DFT results

With r²SCAN, we obtain for a Ga vacancy with added H near the interface of Al2O3 on GaN(0001) (0.8 Å into the GaN from interface 1, the Ga face, (0001), of GaN against Al2O3) (remark: one site in one model; not checked against measurements) a passivation reaction energy E$_r$ (products minus reactants) using H$_2$ molecules as the reference, with the Fermi level halfway between the GaN band edges of -2.52 eV.
Calculations on a dangling bond on a Ga atom bonded to three As, with H added, near the interface of Al$_2$O$_3$ on In$_{0.5}$Ga$_{0.5}$As(110) (1.1 Å below interface 1 on the In$_{0.5}$Ga$_{0.5}$As side, top Al$_2$O$_3$/In$_{0.5}$Ga$_{0.5}$As(110) interface) with HSE06 (remark: one site in one model; a lower structure may be missing; not checked against measurements) yield a passivation reaction energy E$_r$ (products minus reactants) using H$_2$ molecules as the reference, with the Fermi level halfway between the In$_{0.5}$Ga$_{0.5}$As band edges of 0.10 eV.
With HISS, we obtain for a complex of added H and an O dangling bond (two Hf nearest neighbors) in the vicinity of the a-HfO$_2$/single-layer MoS$_2$ interface (in the amorphous HfO$_2$, 1.5 Å away from interface 2) (remark: one site in one model; a lower structure may be missing; not checked against measurements) a passivation energy relative to molecular H$_2$, E$_F$ at mid-gap of single-layer MoS$_2$, negative when exothermic of -2.43 eV.
Calculations on P on C's site with added H near the interface of SiO2 on 4H-SiC(11-20) (2.1 Å into the 4H-SiC from interface 1) with r²SCAN (remark: one site in one model; not checked against measurements) yield a reaction energy ΔE for passivation with H$_2$ molecules as the atom reservoir (ΔE < 0 if exothermic, E$_F$ at midgap in 4H-SiC) of -0.09 eV.